crystal & functional & energy from the start [eV] \\
\hline
Si: the Si(001) surface with 3 Ge and 2 H added, and 1 Si removed, structure 663b38 & DFT (r2SCAN) & 0.32 \\
HfO2: polar orthorhombic HfO2 with 2 La and 2 H added, and 2 Hf and 1 O removed, in charge state −2, structure 44d59e & PBEsol & -3.69 \\